| Crystal | Space group | System | Method | Remark | Resistivity at 300 K [μΩ cm] |
|---|---|---|---|---|---|
| LaGa6Al | P4/mmm | - | r2SCAN | - | 18.8 |
| ZrPd5Ga | P4/mmm | - | PBEsol | - | 6.4 |
| Zr3Ti3CoSe2 | P-62m | - | r2SCAN | - | 66.2 |
| Zr$_{2}$CTe | P6$_{3}$/mmc | on the lattice of Zr2BTe | r2SCAN | - | 27.2 |
| Ru5Cu | P-6m2 | - | r2SCAN | - | 12.4 |
| Ti2MoCu | P4/mmm | - | PBEsol | - | 28.5 |
| Ti3InZn2 | P4/mmm | - | r2SCAN | - | 35.2 |
| Sr$_{2}$GaGe | Amm2 | - | r2SCAN | doubtful | 73.7 |
| AgZn$_{2}$Al | I-4m2 | - | PBEsol | - | 8.2 |
| Lu$_{3}$Zr | Pm-3m | on the lattice of Sc3Zr | r2SCAN | - | 65.4 |
| Zn$_{3}$AgCu$_{2}$ | P4/mmm | - | r2SCAN | - | 4.9 |
| BaCd$_{2}$ | Fd-3m | - | r2SCAN | - | 104.1 |
| BaLaPd$_{2}$Sb$_{2}$ | P-3m1 | - | PBEsol | - | 29.4 |
| Pd$_{2}$Au$_{2}$Sn | I4/mmm | on the lattice of Pd2Au2Al | PBEsol | - | 6.1 |
| YTiPt | P4/nmm | on the lattice of YScPt | PBEsol | - | 61.5 |
| Ni2Si3 | P63/mmc | - | PBEsol | - | 9.4 |
| NbPd$_{6}$Sb | P4/mmm | - | PBEsol | - | 43.6 |
| Sc$_{6}$Al$_{2}$CN | Fm-3m | +2.4% uniaxial strain along [111], other dimensions held | r2SCAN | - | 23.1 |
| NbIn$_{2}$ | P4/mmm | - | r2SCAN | - | 19.5 |
| TiCd$_{2}$Sn | P4/mmm | on the lattice of TiAu2Sn | r2SCAN | - | 8.7 |
| TaAuPtPd | I-4m2 | - | PBEsol | - | 37.2 |
| Ti$_{3}$MoCu$_{2}$ | P-3m1 | - | r2SCAN | - | 43.7 |
| NiZnAs | P4/nmm | - | PBEsol | - | 20.8 |
| ZnPSe | Pmn21 | - | r2SCAN | - | 47.1 |
| Ta2Mo2CN | Imm2 | - | r2SCAN | - | 30.2 |
| Ti2PtAuIn2 | P-6m2 | - | PBEsol | - | 33.3 |
| HfZrCu | I4mm | - | r2SCAN | - | 31.9 |
| NbAl | P4/nmm | - | r2SCAN | - | 32.3 |
| Ba2NiSi3 | Pmm2 | - | PBEsol | - | 91.7 |
| Au$_{2}$AgGa | P4/mmm | on the lattice of Pd2AgGa | PBEsol | - | 5.6 |
| Mg$_{4}$LaAl$_{3}$ | P4/mmm | - | PBEsol | - | 14.0 |
| NbNiSi | P4/nmm | - | PBEsol | - | 23.2 |